amorphous InGaZnO<sub>4</sub> generated with a cooling rate of 270 K/ps, O atom (bonded to 1 In and 2 Ga; 2.64 Å from the defect) at an O vacancy (charge 0; the missing O was bonded to 2 In and 1 Ga; nearest metals Ga at 1.7 Å, In at 2.0 Å, In at 2.5 Å, Zn at 2.9 Å and In at 3.0 Å) | r2SCAN (remark: not checked against measurements; a learned potential made the glass; with the core hole its sign may differ) | initial-state O 1s binding-energy shift (relative to its element's mean in the defect-free film): 0.10 eV | initial-state O 1s binding-energy shift (relative to the same atom without the defect): 0.17 eV
amorphous In-Ga-Zn oxide (In:Ga:Zn = 1:1:2), O atom (bonded to 1 In, 1 Ga and 2 Zn; 2.61 Å from the defect) at an O vacancy holding one H (charge -1; as H on metal; the missing O was bonded to 1 In, 1 Ga and 2 Zn; nearest metals Zn at 2.1 Å, In at 2.3 Å, Zn at 2.3 Å, Ga at 2.5 Å and Ga at 3.4 Å) | r2SCAN (remark: not checked against measurements; a learned potential made the glass; metals trap two of the electrons, and in HSE06 such forms are almost never as stable as charge +1; includes a lasting rearrangement of the glass; without the cell's charged background, about 0.2 eV higher per unit of positive charge; with the core hole its sign may differ) | initial-state O 1s binding-energy shift (relative to its element's mean in the defect-free film): -0.01 eV | initial-state O 1s binding-energy shift (relative to the same atom without the defect): -0.80 eV
amorphous In-Ga-Zn oxide (In:Ga:Zn = 2:1:2), O atom (of a hydroxyl; neighbours In at 2.21 Å (which has 5 O), In at 2.25 Å (6 O); H at 0.968 Å; 0.97 Å from the defect) at interstitial H (charge -1; as a hydroxyl; nearest metals In at 2.6 Å, In at 2.6 Å, Zn at 2.7 Å, Zn at 2.8 Å and Zn at 3.0 Å) | r2SCAN (remark: not checked against measurements; a learned potential made the glass; it may ionize in a larger cell; metals trap two of the electrons, and in HSE06 such forms are almost never as stable as charge +1; includes a lasting rearrangement of the glass; without the cell's charged background, about 0.2 eV higher per unit of positive charge; with the core hole its sign may differ) | initial-state O 1s binding-energy shift (relative to its element's mean in the defect-free film): 0.60 eV | initial-state O 1s binding-energy shift (relative to the same atom without the defect): 1.24 eV
amorphous In-Ga-Zn oxide (In:Ga:Zn = 3:1:1), O atom (bonded to 1 In, 1 Ga and 2 Zn; 3.94 Å from the defect) at interstitial H (charge -1; as H on metal; nearest metals In at 1.9 Å, In at 1.9 Å, Ga at 2.7 Å, Zn at 3.0 Å and Zn at 3.0 Å) | r2SCAN (remark: not checked against measurements; a learned potential made the glass; usually not the lowest form at this charge; includes a lasting rearrangement of the glass; without the cell's charged background, about 0.2 eV higher per unit of positive charge; with the core hole its sign may differ) | initial-state O 1s binding-energy shift (relative to its element's mean in the defect-free film): -0.24 eV | initial-state O 1s binding-energy shift (relative to the same atom without the defect): -0.02 eV
amorphous oxide of In and Ga in the atomic ratio 1:1, O atom (neighbours Ga at 1.92 Å (which has 4 O), In at 2.12 Å (5 O), In at 2.15 Å (5 O); 2.53 Å from the defect) at an O vacancy (charge 0; the missing O was bonded to 3 Ga; nearest metals Ga at 1.5 Å, Ga at 1.7 Å, Ga at 2.5 Å, In at 3.0 Å and Ga at 3.3 Å) | r2SCAN (remark: not checked against measurements; a learned potential made the glass; with the core hole its sign may differ) | initial-state O 1s binding-energy shift (relative to its element's mean in the defect-free film): -0.07 eV | initial-state O 1s binding-energy shift (relative to the same atom without the defect): 0.54 eV
amorphous In-Ga-Zn oxide (In:Ga:Zn = 4:1:1), O atom (bonded to 2 In and 1 Ga; 3.23 Å from the defect) at interstitial H (charge -1; as H on metal; nearest metals In at 1.9 Å, In at 2.2 Å, In at 2.5 Å, In at 2.6 Å and Zn at 3.2 Å) | r2SCAN (remark: not checked against measurements; a learned potential made the glass; usually not the lowest form at this charge; includes a lasting rearrangement of the glass; without the cell's charged background, about 0.2 eV higher per unit of positive charge; with the core hole its sign may differ) | initial-state O 1s binding-energy shift (relative to its element's mean in the defect-free film): -0.04 eV | initial-state O 1s binding-energy shift (relative to the same atom without the defect): 0.01 eV
amorphous multicomponent oxide with In, Ga and Zn cations in a mole ratio of 3:2:1, O atom (bonded to 4 In; 3.91 Å from the defect) at an O vacancy (charge 0; the missing O was bonded to 2 In and 2 Ga; nearest metals In at 2.1 Å, In at 2.1 Å, Ga at 2.1 Å, Ga at 2.4 Å and In at 3.5 Å) | r2SCAN (remark: not checked against measurements; a learned potential made the glass; with the core hole its sign may differ) | initial-state O 1s binding-energy shift (relative to its element's mean in the defect-free film): -0.53 eV | initial-state O 1s binding-energy shift (relative to the same atom without the defect): -0.07 eV
amorphous oxide of In and Zn in the atomic ratio 1:2, O atom (bonded to 2 In and 2 Zn; 3.83 Å from the defect) at an O vacancy (charge +2; the missing O was bonded to 2 In and 2 Zn; nearest metals In at 2.2 Å, Zn at 2.3 Å, Zn at 2.4 Å, In at 2.6 Å and Zn at 3.4 Å) | r2SCAN (remark: not checked against measurements; a learned potential made the glass; includes a lasting rearrangement of the glass; without the cell's charged background, about 0.2 eV higher per unit of positive charge; with the core hole its sign may differ) | initial-state O 1s binding-energy shift (relative to its element's mean in the defect-free film): 0.46 eV | initial-state O 1s binding-energy shift (relative to the same atom without the defect): 0.33 eV
amorphous multicomponent oxide with In, Ga and Zn cations in a mole ratio of 1:1:4, O atom (bonded to 2 In and 2 Zn; 2.64 Å from the defect) at interstitial H (charge +1; as a hydroxyl; nearest metals Zn at 2.5 Å, In at 2.6 Å, Ga at 2.7 Å, In at 2.8 Å and Zn at 2.9 Å) | r2SCAN (remark: not checked against measurements; a learned potential made the glass; without the cell's charged background, about 0.2 eV higher per unit of positive charge; with the core hole its sign may differ) | initial-state O 1s binding-energy shift (relative to its element's mean in the defect-free film): 0.19 eV | initial-state O 1s binding-energy shift (relative to the same atom without the defect): 0.07 eV
amorphous oxide of In and Zn in the atomic ratio 1:3, O atom (bonded to 2 In and 2 Zn; 3.28 Å from the defect) at an O vacancy (charge 0; the missing O was bonded to 1 In and 3 Zn; nearest metals Zn at 1.6 Å, Zn at 1.8 Å, In at 1.9 Å, Zn at 3.1 Å and Zn at 3.2 Å) | r2SCAN (remark: not checked against measurements; a learned potential made the glass; it may ionize in a larger cell; with the core hole its sign may differ) | initial-state O 1s binding-energy shift (relative to its element's mean in the defect-free film): -0.29 eV | initial-state O 1s binding-energy shift (relative to the same atom without the defect): -0.21 eV
amorphous oxide of In and Zn in the atomic ratio 2:1, O atom (of a hydroxyl; neighbours Zn at 1.96 Å (which has 4 O), In at 2.30 Å (5 O), In at 2.49 Å (7 O); H at 0.984 Å; 0.98 Å from the defect) at interstitial H (charge -1; as a hydroxyl; nearest metals In at 2.3 Å, Zn at 2.3 Å, In at 2.4 Å, In at 2.5 Å and In at 2.9 Å) | r2SCAN (remark: not checked against measurements; a learned potential made the glass; it may ionize in a larger cell; metals trap two of the electrons, and in HSE06 such forms are almost never as stable as charge +1; includes a lasting rearrangement of the glass; without the cell's charged background, about 0.2 eV higher per unit of positive charge; with the core hole its sign may differ) | initial-state O 1s binding-energy shift (relative to its element's mean in the defect-free film): 0.59 eV | initial-state O 1s binding-energy shift (relative to the same atom without the defect): 1.06 eV
amorphous multicomponent oxide with In, Ga and Zn cations in a mole ratio of 5:1:3, O atom (bonded to 3 In and 1 Zn; 2.67 Å from the defect) at an O vacancy holding one H (charge -1; as H on metal; the missing O was bonded to 2 In, 1 Ga and 1 Zn; nearest metals Ga at 2.0 Å, In at 2.2 Å, In at 2.2 Å, Zn at 2.3 Å and In at 3.4 Å) | r2SCAN (remark: not checked against measurements; a learned potential made the glass; it may ionize in a larger cell; metals trap two of the electrons, and in HSE06 such forms are almost never as stable as charge +1; without the cell's charged background, about 0.2 eV higher per unit of positive charge; with the core hole its sign may differ) | initial-state O 1s binding-energy shift (relative to its element's mean in the defect-free film): -0.16 eV | initial-state O 1s binding-energy shift (relative to the same atom without the defect): -0.01 eV
amorphous multicomponent oxide with In, Ga and Zn cations in a mole ratio of 2:1:1, O atom (bonded to 2 In and 1 Ga; 2.56 Å from the defect) at an O vacancy holding two H (charge 0; as two H on metals; the missing O was bonded to 1 In, 1 Ga and 2 Zn; nearest metals In at 1.9 Å, Ga at 2.0 Å, Zn at 2.1 Å, Zn at 2.2 Å and Zn at 3.6 Å) | r2SCAN (remark: not checked against measurements; a learned potential made the glass; with the core hole its sign may differ) | initial-state O 1s binding-energy shift (relative to its element's mean in the defect-free film): -0.35 eV | initial-state O 1s binding-energy shift (relative to the same atom without the defect): 0.14 eV
amorphous oxide of In and Zn in the atomic ratio 1:1, O atom (bonded to 1 In and 3 Zn; 2.62 Å from the defect) at an O vacancy holding two H (charge +2; as one H on metal and a hydroxyl; the missing O was bonded to 3 In and 1 Zn; nearest metals Zn at 1.9 Å, In at 2.2 Å, In at 2.2 Å, In at 2.7 Å and Zn at 3.3 Å) | r2SCAN (remark: not checked against measurements; a learned potential made the glass; the structure isn't a minimum in HSE06; without the cell's charged background, about 0.2 eV higher per unit of positive charge; with the core hole its sign may differ) | initial-state O 1s binding-energy shift (relative to its element's mean in the defect-free film): 0.15 eV | initial-state O 1s binding-energy shift (relative to the same atom without the defect): 0.22 eV
amorphous multicomponent oxide with In, Ga and Zn cations in a mole ratio of 2:2:1, O atom (bonded to 3 In; 3.70 Å from the defect) at interstitial H (charge +1; as a hydroxyl; nearest metals In at 2.3 Å, In at 2.6 Å, In at 2.7 Å, In at 2.7 Å and Ga at 3.0 Å) | r2SCAN (remark: not checked against measurements; a learned potential made the glass; includes a lasting rearrangement of the glass; without the cell's charged background, about 0.2 eV higher per unit of positive charge; with the core hole its sign may differ) | initial-state O 1s binding-energy shift (relative to its element's mean in the defect-free film): -0.39 eV | initial-state O 1s binding-energy shift (relative to the same atom without the defect): -0.18 eV
amorphous multicomponent oxide with In, Ga and Zn cations in a mole ratio of 4:2:3, O atom (neighbours Zn at 2.00 Å (which has 5 O), In at 2.11 Å (5 O), In at 2.12 Å (5 O), Ga at 2.15 Å (4 O); 2.66 Å from the defect) at an O vacancy holding one H (charge +1; as H on metal; the missing O was bonded to 2 In and 1 Ga; nearest metals Ga at 1.7 Å, In at 2.2 Å, In at 2.3 Å, Zn at 2.7 Å and Zn at 3.5 Å) | r2SCAN (remark: not checked against measurements; a learned potential made the glass; without the cell's charged background, about 0.2 eV higher per unit of positive charge; with the core hole its sign may differ) | initial-state O 1s binding-energy shift (relative to its element's mean in the defect-free film): 0.35 eV | initial-state O 1s binding-energy shift (relative to the same atom without the defect): 0.49 eV